With LDA, we obtain for K-doped perovskite SrHfO3 with 1 V_O (2 K_Sr per 8 f.u.) (lowest-energy configuration found, zero stress, space group Pm, pseudocubic axes a ≤ b ≤ c, single-domain response at 0 K and constant strain) (remark: the same calculation in r2SCAN+rVV10 missed its lab check) a mean static dielectric constant ε0 of 26.4, a static relative permittivity along the a axis of 27.5, a static εr along b of 26.0 and a static permittivity εc of 25.6.
With RPBE//r2SCAN+rVV10, we obtain for the etch step *OH + *OH → *O + H2O(g) (H2O forming from OH and a neighbouring OH; once the site has reacted with 2 HF) on bare rutile SnO2(110) slab (1.29 nm² supercell) (remark: not checked against measurements; a better way to the gas may need less; sensitive to the slab's thickness) an energy required to desorb the volatile reaction product of 1.33 eV.
Calculations on a Si atom (bonded to 1 H at 1.48 Å, 2 O at 1.64 to 1.65 Å and 1 Si at 2.31 Å; bonded to the added H; 0.2 Å into the Si0.5Ge0.5 from the interface) at interstitial H (charge 0; spin moment 1 μB; 0.6 Å into the amorphous SiO2 from the interface) in a stack of SiO2 on the (001) surface of Si0.5Ge0.5 constrained in plane to the silicon lattice with r2SCAN ΔSCF on HSE06 geometries (remark: atoms' shifts narrowly missed their lab check; one small model of the interface; the alloy is an ordered stand-in; the mean of any spin-split line; includes a wider rearrangement of the stack; the frozen core made Si's shifts 12% too large in test molecules) yield a ΔBE(Si 2p) vs. the interior average of defect-free Si0.5Ge0.5 of 1.96 eV.
With scalar-relativistic r2SCAN, we obtain for the isolated neutral Re–Os diatomic system (lowest unrestricted SCF solution located) an expectation value of the S² operator with the atoms 1 Å apart of 3.76, an expectation value of the S² operator with the atoms 1.1 Å apart of 3.76, an expectation value of the S² operator with the atoms 1.2 Å apart of 3.76, an expectation value of the S² operator with the atoms 1.3 Å apart of 3.76, an expectation value of the S² operator with the atoms 1.4 Å apart of 3.76 and an expectation value of the S² operator with the atoms 1.5 Å apart of 3.77.
With rev-vdW-DF2, we obtain for TiF4 adsorbed on the I-precovered Si-terminated C54-TiSi2(111) surface (5.9 I/nm²) (1.36 nm² surface supercell) (remark: the layer has a lower arrangement that the search missed) a Bader net charge Q_ads of -0.06 e, a change in surface work function after adsorption of 0.06 eV and a maximum harmonic vibrational wavenumber of the adsorbate of 767 cm-1.
Calculations on S on C's site next to a vacancy of Si in 4H-SiC [P63mc] (on the hexagonal site of C and the quasi-cubic site of Si, net spin 2 μB at charge 0 and 1 μB at charge -1) with DD-r2SCAN (remark: the spin is unsure; such values missed their lab check) yield a Franck–Condon shift dFC in charge state 0, from the geometry of charge state -1 of 0.37 eV, a SHR in charge state 0, from the geometry of charge state -1 of 5.2, an effective phonon energy ħΩ in charge state 0, along the 0/-1 configuration coordinate of 63 meV, a Franck–Condon shift dFC in charge state -1, from the geometry of charge state 0 of 0.38 eV, a SHR in charge state -1, from the geometry of charge state 0 of 5.2 and an effective phonon energy ħΩ in charge state -1, along the 0/-1 configuration coordinate of 66 meV.
Calculations on a Zr atom (in a molecule with no bond to the surface; bonded to 4 N) of intact adsorbed Zr(NMe2)4 on α-cristobalite SiO2(101) with 2.4 OSiMe3 and 2.4 OH per nm² (coverage 0.61 per nm²) with r2SCAN on r2SCAN+rVV10 geometries (remark: one of several forms of this termination) yield a Zr Bader charge (ground state) of 2.33 e, a Bader charge on Zr in the core-hole state, including the charge of the hole of 2.23 e and a Bader electrons gained by the adsorbate upon core-hole creation (overestimates the charge transfer) of 0.06.
Calculations on an N atom (in C8H26N4Zr; bonded to 2 C and Zr; one of 2 alike) of reacted Zr(NMe2)4 (turned into C8H26N4Zr (with H2 from the slab, on O)) on hydroxylated anatase TiO2(001), with 4.7 terminal OH per nm² (coverage 0.78 per nm²) with r2SCAN+rVV10 (remark: the real surface's full reconstruction is left out; other products may be lower) yield a d(N–C) of 1.45 Å, a d(N–Zr) of 2.08 Å and a z coordinate relative to the highest non-hydrogen atom of the slab without adsorbate of 2.7 Å.